Calculated properties

Task: estimate the PET-OMat-S (machine-learned potential) result for MnNi4Pt3 (space group P4/mmm, No. 123) (remark: not the ground state).
Answer: E_f -0.1 eV per atom

Q: What does DFT-PBEsol give for Al3BN6Y2 (space group R3, No. 146)?
A: The E_f is -1.3 eV per atom.

Q: What does DFT (LDA) give for a 2D sheet of C12Mg (remark: doubtful: it includes the strain energy of another functional's geometry)?
A: The E_f is 0.1 eV per atom.

Q: What does rVV10 give for CNNbSc (space group P-6m2, No. 187) (remark: doubtful: it includes the strain energy of another functional's geometry)?
A: The E_f is -1.1 eV per atom.

Task: estimate the BLYP+D3(BJ) result for CuFSSr (space group P4/nmm, No. 129).
Answer: E_f -2.4 eV per atom

Task: estimate the PET-OMAD-S (machine-learned potential) result for Hf2MoPt (space group P4/mmm, No. 123).
Answer: E_f -0.6 eV per atom

Task: estimate the MACE-MPA-0 (machine-learned potential) result for Co4FeGa (space group C2/m, No. 12).
Answer: E_f -0.1 eV per atom

Task: estimate the hybrid DFT (HSE06) result for Ge3Si10Sn (space group R3m, No. 160) (remark: doubtful: it includes the strain energy of another functional's geometry).
Answer: E_f 0.1 eV per atom

Q: What does DFT (r2SCAN) give for MgPdGa (space group I4mm)?
A: The E_f is -0.6 eV per atom.

Task: estimate the DFT-PBEsol result for As2Au3Lu (space group C2/m, No. 12).
Answer: E_f -0.3 eV per atom

Q: What does DFT (r2SCAN) give for Sb2AsSe2 (space group C2/m) (remark: doubtful: it includes the strain energy of another functional's geometry)?
A: The E_f is -0.2 eV per atom.

Q: What does TM give for Br2Cs2F4Hf (space group C2/m, No. 12) (remark: doubtful: it relaxed to a cell whose proportions differ from the given one's by over 8%)?
A: The E_f is -3.0 eV per atom.

Q: What does mBEEF give for LaFeCuAl5 (space group Imm2) (remark: doubtful: it includes the strain energy of another functional's geometry)?
A: The E_f is -0.4 eV per atom.

Q: What does hybrid DFT (HSE06) give for C3Mo2Ti2 (space group R-3m, No. 166) (remark: doubtful: it includes the strain energy of another functional's geometry)?
A: The E_f is -0.4 eV per atom.

Task: estimate the r2SCAN-L result for PtRuW2 (space group Pmmm, No. 47).
Answer: E_f -0.1 eV per atom

Q: What does DFT-PBEsol give for Cd2Mg2SeTe3 (space group P3m1, No. 156)?
A: The E_f is -0.7 eV per atom.